Formula & Space group & Method & Remark & Energy of formation [eV/atom] \\
\hline
WPd$_{2}$Se$_{6}$ & C2/m & rVV10 & - & -0.18 \\
MnOs$_{4}$Co$_{2}$Pd & I4/mmm & DFT (PBEsol) & - & 0.46 \\
Pt3TeSSe4 & P3m1 & PET-MAD-S 1.6 (machine-learned potential) & doubtful: it includes the strain energy of another functional's geometry & -0.43 \\
C5H10N10S2 & P-1 & r2SCAN+D4 & doubtful: it includes the strain energy of another functional's geometry & 0.17 \\
Bi$_{3}$TiAl$_{2}$O$_{9}$ & P$\bar{3}$m1 & rMS-RPBEl & doubtful: it includes the strain energy of another functional's geometry & -1.81 \\
OsPt6Ni & P4/mmm & HSE06 hybrid DFT & doubtful: it includes the strain energy of another functional's geometry & -0.05 \\
MgScBi & P4/nmm & DFT-LDA & - & -0.46 \\
V2Ti2O7 & C2/m & r2SCAN meta-GGA & - & -2.96 \\